Compound  Symmetry  Case  Method  Maximum first-shell V–neighbour separation r$_{max}$ [Å]  avg. transverse strain ε$_{T}$ [%]
alpha-divanadium pentoxide  Pmmn  uniaxial strain ε = +1.5% along [010]  r2SCAN  2.056  -0.933